DFT results

Formula & System & Theory & Remark & Result \\
\hline
bilayer MoS2 (0° twist, sliding from AbA BcB to AbA CaC) & biaxial strain ε = -4%, site order: bottom to top, uppercase = anion & r2SCAN+rVV10 & not checked against measurements & maximum lateral force per unit area during interlayer sliding 434 MPa; second-order 2D elastic constant C11 of a single sheet 191.5 N/m; second-order 2D elastic constant C12 of a single sheet 44.3 N/m \\
bilayer of α-In2Se3-type Ga2Se3 (fourfold side down) sliding from AbBcA BcCaB to AbBcA CaAbC stacking & site letters run upward through the stack, cations lowercase and anions uppercase & r2SCAN+rVV10 & not checked against measurements; rough, as the fitted sliding curve is poor; the shear stress is rough & peak interlayer shear stress (out of AbBcA BcCaB stacking) 323 MPa \\
bilayer of WSSe (S-W-Se from the bottom) on WSe2 sliding from AbA BaB to AbA CbC stacking & stacking order: bottom → top, anions: uppercase, in-plane lattices: strained to match & DFT (LDA) & not checked against measurements & max. interlayer shear stress (initial stacking AbA BaB) 753 MPa \\
bilayer of α-In2Se3-type Ga2S3 (fourfold side down) sliding from AbBcA BcCaB to AbBcA CaAbC stacking & site letters run upward through the stack, cations lowercase and anions uppercase & r2SCAN+rVV10 & not checked against measurements; the shear stress is rough & peak interlayer shear stress (out of AbBcA BcCaB stacking) 314 MPa \\
a parallel bilayer of PtS2 on H-MoTe2 sliding from AbA BcA to AbA CaB stacking & sites lettered from the bottom, anions in capitals, strained to a common lattice & DFT (LDA) & not checked against measurements & peak interlayer shear stress (out of AbA BcA stacking) 1121 MPa \\
antiparallel bilayer of MgCl2 on H-MoTe2 sliding from AbA BaC to AbA CbA stacking & stacking order: bottom → top, anions: uppercase, in-plane lattices: strained to match & DFT (LDA) & not checked against measurements & max. interlayer shear stress (initial stacking AbA BaC) 287 MPa \\
bilayer of MoSSe (S-Mo-Se from the bottom) on MoSe2 sliding from AbA BaB to AbA CbC stacking & stacking order: bottom → top, anions: uppercase, in-plane lattices: strained to match & DFT (LDA) & not checked against measurements & max. interlayer shear stress (initial stacking AbA BaB) 742 MPa \\
antiparallel bilayer of GaSe-type AlS on H-MoTe2 sliding from AbA BaaB to AbA CbbC stacking & stacking order: bottom → top, anions: uppercase, in-plane lattices: strained to match & DFT (LDA) & not checked against measurements & peak interlayer shear stress (out of AbA BaaB stacking) 479 MPa \\